According to Boltzmann equation in the hybrid HSE06, In4Sb3As (I-42m) (temperature: 300) has an orientationally averaged κph at T = 300 K from the BTE with HSE06 force constants of 12.87 W m-1 K-1, a HSE06 Boltzmann-transport lattice thermal conductivity κl along the poorest-conducting direction at 300 K of 12.16 W m-1 K-1, a max-to-min anisotropy ratio of the phonon thermal conductivity at 300 K from HSE06 BTE calculations of 1.09, a mean frequency-normalised phonon linewidth at 300 K from HSE06 Boltzmann transport of 1.10 % and a proportion of lattice thermal conductivity due to interband phonon tunnelling at 300 K (Boltzmann transport, HSE06) of 1.00 %.

According to DFT-r2SCAN, orthorhombic N2 O1 Zr6 (Pnnm, No. 58) has a ρph(300 K) along the best-conducting direction (r2SCAN) of 115.29 μΩ cm.

According to HSE06 with spin-orbit coupling where it matters, hexagonal B1 Ba1 F1 O3 Zn1 (P-6, No. 174) (carriers: both) has an average electron effective mass of 0.50 mₑ.

According to DFT-r2SCAN, inverse spinel NiFe2O4 (Imma) has a net magnetic moment μ of 0.29 Bohr magnetons per atom. When NiFe2O4 (inverse spinel, Fd-3m) is measured, the saturation moment per atom is 0.329 μB (0 K).

At the DFT-r2SCAN level, the (101) facet of tetragonal SrPtSn3 intermetallic (I4mm, No. 107) shows a γ_surf of 0.67 J/m^2.

According to DFT-r2SCAN, tetragonal MgCd2ZnTe4 (magnesium cadmium zinc telluride) (I-4, No. 82) has a lattice contribution to the thermal conductivity along a at 300 K (Boltzmann transport, r2SCAN functional) of 5.13 W m-1 K-1, a phonon thermal conductivity along b at 300 K from r²SCAN Boltzmann transport calculations of 5.13 W m-1 K-1, a c-axis lattice thermal conductivity at 300 K from the Boltzmann transport equation with r2SCAN of 4.83 W m-1 K-1, a thermal-conductivity-weighted median phonon mean free path at 300 K from r2SCAN BTE calculations of 190.2 nm, an isotopically pure average lattice thermal conductivity at 300 K (r2SCAN, BTE) of 5.11 W m-1 K-1 and a proportion of heat-carrying phonon scattering due to four-phonon interactions in an r2SCAN BTE calculation at 300 K of 18.4 %.

At the r2SCAN+rVV10 level, rhombohedral MgHg2Cd2Te5 (magnesium mercury cadmium telluride) (R3m, No. 160) shows a shear modulus of 13 GPa and a tensile modulus of 36 GPa.

At the DFT-r2SCAN level, antiperovskite Ni3InN shows a ρ(300 K) for 8 nm × 8 nm wire (r2SCAN, SOC-corrected where applicable) of 45.4 μΩ cm, a Drude relaxation time at 300 K (r2SCAN, with any spin-orbit correction) of 20.8 fs, a r2SCAN Ziman electron-phonon resistivity at 77 K, SOC-corrected where applicable of 3.89 μΩ cm, a plasma frequency (r2SCAN, with any SOC correction) of 3.03 eV, a r2SCAN phonon-limited temperature coefficient of resistivity α at 300 K with any correction for spin-orbit coupling of 0.372 % per K and a resistivity anisotropy ρ_max/ρ_min (r2SCAN, with any spin-orbit correction) of 1.00.

According to r2SCAN, with HSE06's ε∞, trigonal Zn3MnS4 (zinc manganese sulfide) (P3m1, No. 156) has a maximum thickness-mode coupling k_t² for longitudinal bulk acoustic waves of 0.3 %, a piezoelectric voltage coefficient g33 along the direction of its maximum of 32.4 mV m/N, a largest ratio of the squared effective piezoelectric coefficient e31,f to the absolute permittivity of 0.6 GPa and a k²_max (thickness-shear mode) of 0.8 %.

According to DFT-r2SCAN, the (131) facet of orthorhombic Hf3Nb2B6 (hafnium niobium boride) (Cmmm, No. 65) has a γ_surf of 2.96 J/m^2.

According to DFT-r2SCAN, monoclinic Fe3Co7 intermetallic (C2/m, No. 12) has a formation energy of -0.12 eV per atom.

According to Boltzmann equation in r2SCAN+U, with Cu's mass set to 8, tetragonal cupric chromite (I4_1/amd, No. 141) (temperature: 300, mass of: Cu, mass: 8.0) (remark: without scattering by spins) has an average lattice thermal conductivity at 300 K (BTE, r2SCAN+U) with the atomic mass of one element changed of 15.87 W m-1 K-1, a largest principal value of the r2SCAN+U BTE lattice thermal conductivity tensor at 300 K after mass substitution on one element of 16.73 W m-1 K-1, a lattice thermal conductivity along the least conductive direction at 300 K (BTE, r2SCAN+U, atomic mass of one element modified) of 14.16 W m-1 K-1, a κL,max/κL,min at 300 K with the mass of one element modified (r²SCAN+U, BTE) of 1.18, a r2SCAN+U BTE mean phonon thermal conductivity κph at 300 K with no isotope disorder and the mass of one element substituted of 15.95 W m-1 K-1 and an a-axis phonon thermal conductivity κph at T = 300 K (Boltzmann transport, r2SCAN with Hubbard U, one element's mass artificially changed) of 16.73 W m-1 K-1.

At the DFT-r2SCAN level, monoclinic Ti4V3 intermetallic (P2_1/m, No. 11) shows a calculated Eg of 0.00 eV.

At the DFT-r2SCAN level, the (100) facet of monoclinic Ge1 K2 Te4 (P2_1/c, No. 14) shows a γ_surf of 0.07 J/m^2.

According to HSE06, on the structure from r2SCAN+U, tetragonal MgFe3Cr8O16 (magnesium iron chromium oxide) (P-4m2, No. 115) has a high-frequency dielectric constant of 4.64.

According to DFT-r2SCAN, cubic Sr4Te3 (strontium telluride) (Pm-3m, No. 221) has a calculated Eg of 0.05 eV.